Compound, Symmetry, Case, Method, Energy relative to the P2/c phase [meV per atom]
tetragonal Al1 O4 Ta1, I4_1/a, -, MACE-MPA-0 (machine-learned potential), 45.05
B2 CoFe, Pm-3m, -, EAM (force field), 4.46
M'-type YTaO4, -, initial space group Pc, DFT-LDA, 0.00